Simulation summary

Compound, Symmetry, Case, Functional, Remark, Theoretical bandgap [eV], experimental value
titanium tin oxide TiSnO4, Cmm2, -, r2SCAN meta-GGA, -, 2.42, -
zinc tin fluoride ZnSnF4, P-1, -, HSE06 hybrid DFT, -, 4.46, -
CaBr4, C2/m, -, HSE06 hybrid DFT, -, 3.16, -
Fe-Co-Al compound FeCo3Al2, P4/mmm, -, r2SCAN meta-GGA, -, 0.00, -
BeGe2N4Zn, I-4, -, DD-r2SCANH with spin-orbit coupling, -, 4.40, -
O6Rb2TeTi, Fm-3m, -, G0W0 with spin-orbit coupling, -, 3.01, -
fluorite CdF2, Fm-3m, -, DD-RSH-CAM with spin-orbit coupling, -, 8.41, band gap = 8.0 eV (approximate)
BiP2Se6Tl, P2_1/c, -, HSE06 hybrid DFT, -, 1.91, -
copper tin antimonide CuSn2Sb3, R3m, -, r2SCAN+rVV10, -, 0.00, -
orthorhombic La2O5Ti, -, -, HSE06 hybrid DFT, -, 5.20, -
CuIn2AsTe2, Imm2, -, r2SCAN+rVV10, -, 0.09, -
niobium oxide Nb2O5, C2, -, DD-RSH-CAM with spin-orbit coupling, -, 3.85, Nb2O5 (phase not stated): band gap = 3.4 eV (approximate)
rubidium terbium cadmium telluride RbTbCdTe3, Cmcm, -, r2SCAN+rVV10, 4f levels left out, 1.79, -
zirconium cobalt germanide ZrCoGe, Pnma, -, r2SCAN meta-GGA, -, 0.00, -
rubidium platinum antimonide Rb2PtSb, Cmcm, -, r2SCAN+rVV10, -, 0.00, -
Al2AsP, R3m, -, HSE06 hybrid DFT, -, 2.05, -
GeLi2MgS4, I-4, -, r2SCAN meta-GGA, -, 3.37, -
Mg-Pt-Be compound MgPt5Be4, P4/mmm, -, r2SCAN meta-GGA, -, 0.00, -
anhydrite (CaO4S), -, -, r2SCAN+rVV10, -, 6.91, -
strontium calcium magnesium phosphide SrCaMgP2, Cmc2_1, start: r²SCAN, GW (G0W0 from r2SCAN), -, 2.22, -
CCdN2, R-3m, -, evGW0, -, 4.36, -
RbTlSiS3, C2/m, -, G0W0 with spin-orbit coupling, -, 3.92, -
rubidium palladium sulfide Rb2Pd3S4, Fmmm, -, DD-r2SCANH with spin-orbit coupling, -, 2.40, -
gallium aluminum antimonide GaAl4Sb5, Imm2, -, HSE06 hybrid DFT, -, 1.61, "Al0.8Ga0.2Sb (alloy, F-43m): band gap = 1.49 eV (300 K, cast ingot, p-type 8.6e17 to 2.8e18 cm-3, optical)"